Calculated properties

Formula; Space group; Case; Functional; Remark; Result
tetragonal Sr4SbTe2Cl; I4/mmm; +2.4% biaxial strain in the (100) plane, other dimensions held; DFT-r2SCAN; -; "mean distance to the nearest neighbour 3.284 Å; shortest distance from Sr to its first shell of neighbours 3.254 Å; longest distance from Sr to its first shell of neighbours 3.591 Å"
tetragonal LaCo2SnSi; I4mm; -; PET-OMat-S (machine-learned potential); without LO-TO splitting; highest zone-center phonon 369 cm⁻¹
orthorhombic CaNiIn2; Cmcm; -; HSE03; -; density of states within about 0.4 eV of the Fermi level 0.373 states/eV per atom
tetragonal Li2InI3; P-4m2; at 4 GPa; DFT-r2SCAN; -; "lattice constant a 4.111 Å; lattice constant c 10.41 Å; density 4.807 g/cm³; mean distance to the nearest neighbour 2.765 Å"